Simulation summary

formula, space group, system, functional, result
delta-yttrium disilicate, "Pnma, orthorhombic", (310) surface, DFT (r2SCAN), surface formation energy 1.3 J/m2
copper gold indium telluride (Cu18Au6InTe), "Amm2, orthorhombic", -, DFT (r2SCAN), net spin moment 0.0 Bohr magnetons per atom